Computed values

DFT (r2SCAN) run on SrTiO2(TeO3) (P21/c, No. 14) finished: formation energy = -2.5 eV per atom
r²SCAN+rVV10 run on Hf3P2S3 (P21/m) finished: formation energy = -1.4 eV per atom
r²SCAN+rVV10 run on MnZn2P2 (P-3m1, No. 164) finished: formation energy = -0.3 eV per atom
HSEsol run on Li10Hg2S7 (Fmm2, No. 42) finished: formation energy = -1.2 eV per atom
r²SCAN+rVV10 run on CrHfNSe2 (R-3m) finished: formation energy = -1.4 eV per atom
DFT (r2SCAN) run on SrYO2 (P21/m, No. 11) finished: formation energy = -3.1 eV per atom
DFT (r2SCAN) run on V2O5 (C2/m) finished: formation energy = -2.4 eV per atom; vs expt.: V2O5 (Pmmn): formation enthalpy = -1552 kJ/mol (298 K)
DFT (r2SCAN) run on Cd3Ti5N4 (P63/mmc, No. 194) finished: formation energy = -1.3 eV per atom
DFT (r2SCAN) run on ScMg2Si2 (P-1, No. 2) finished: formation energy = -0.4 eV per atom
DFT (r2SCAN) run on FePd6Ag (Fm-3m, No. 225) finished: formation energy = -0.1 eV per atom
r²SCAN+rVV10 run on Cs12GaGe4NbS18 (Cm) finished: formation energy = -1.2 eV per atom
DFT (r2SCAN) run on Cs2Zn3Sn2 (R-3m, No. 166) finished: formation energy = -0.1 eV per atom
r²SCAN+rVV10 run on Sb2SiS5 (P1, No. 1) finished: formation energy = -0.5 eV per atom
DFT (r2SCAN) run on Mo4Si (Pccm, No. 49) finished: formation energy = -0.2 eV per atom
DFT (r2SCAN) run on BeO (P6222, No. 180) finished: formation energy = -2.5 eV per atom; vs expt.: BeO (bromellite, P63mc): formation enthalpy = -145.7 kcal/mol
DFT (r2SCAN) run on Nb3Ge5 (C2, No. 5) finished: formation energy = -0.3 eV per atom
r²SCAN+rVV10 run on CrHfO5 (P21212) finished: formation energy = -2.6 eV per atom
r²SCAN+rVV10 run on PtSi2As4 (P-1) finished: formation energy = -0.2 eV per atom
DFT (r2SCAN) run on NaCaGd2Y3O5Br2Cl4 (Cm, No. 8) finished: formation energy = -3.0 eV per atom
r²SCAN+rVV10 run on GaGe2Sb (I-42d, No. 122) finished: formation energy = 0.0 eV per atom
r²SCAN+U run on YMnBO5 (P-1, No. 2) finished: formation energy = -2.8 eV per atom
r²SCANh run on MgB2C2 (Pnnm) finished: formation energy = -0.2 eV per atom
DFT (r2SCAN) run on Ir2SiO6 (P4222, No. 93) finished: formation energy = -1.3 eV per atom
r²SCAN+rVV10 run on Nb9O21(AsO4) (I-4) finished: formation energy = -2.8 eV per atom
r²SCAN+rVV10 run on ZnGaPO (P21, No. 4) finished: formation energy = -1.0 eV per atom
DFT (r2SCAN) run on YMn2SnSi (I4mm, No. 107) finished: formation energy = -0.4 eV per atom
DFT (r2SCAN) run on Sc3FeC4 (Immm, No. 71) finished: formation energy = -0.5 eV per atom
DFT (r2SCAN) run on CaF2 (P4/nmm, No. 129) finished: formation energy = -4.1 eV per atom; vs expt.: CaF2 (fluorite, Fm-3m): formation enthalpy = -1219.6 kJ/mol, or -4.2134 eV/atom (298 K)
r²SCAN+rVV10 run on AuWSe3 (C2/m, No. 12) finished: formation energy = -0.4 eV per atom
r²SCAN+U run on MgNiBO4 (Pnma, No. 62) finished: formation energy = -2.3 eV per atom
DFT (r2SCAN) run on SrMn4Al2Ge4 (I4/mmm, No. 139) finished: formation energy = -0.3 eV per atom
r²SCAN+U run on CuCoO2 (P42/mmc, No. 131) finished: formation energy = -1.0 eV per atom